Simulation summary

The reaction Ru(tmm)(CO)3 → C7H5O3Ru* + H* (by C-H scission; Ru(tmm)(CO)3 = tricarbonyl(trimethylenemethane)ruthenium) at a full inhibitor layer of butylamine (bound by BuNH2 → C4H10N* + ½ H2; 2.5 per nm²) on clean Ru(0001) (1.57 nm² periodic slab model) was studied in r2SCAN+rVV10 (remark: the inhibitors move aside, over an unknown barrier), where its QTAIM charge of the reacting C atom at the transition state equals -0.35 e and its QTAIM charge of the reacting H atom at the transition state equals -0.07 e. The reaction SiH3(NiPr2) → C6H16NSi* + H* (by C-H scission; SiH3(NiPr2) = (diisopropylamino)silane) at a full inhibitor layer of aniline (bound by aniline → C6H6N* + ½ H2; 5.4 per nm²), less one molecule per cell, on clean Cu(111) (1.48 nm² periodic slab model) was studied in r2SCAN+rVV10, where its QTAIM charge of the reacting C atom at the transition state equals -0.18 e and its QTAIM charge of the reacting H atom at the transition state equals -0.12 e. The reaction SiH2(g) + CH3* → CH2(SiH3)* (insertion in a surface bond) at a surface Si atom on 4H-SiC (0001) surface with the remaining sites H-covered (H bonded to a neighbouring Si, A = 0.98 nm² per cell) was studied in r2SCAN+rVV10, where its qB(reacting C, TS) equals -1.00 e, its qB(reacting H, TS) equals -0.37 e and its qB(reacting Si, TS) equals 1.92 e. Within r2SCAN+rVV10, the reaction W(CO)6 → W(CO)5* + CO* on bare W(110) (1.13 nm² cell) (remark: other bonds change too) is found to have a QTAIM charge of the reacting C atom at the transition state of -0.06 e.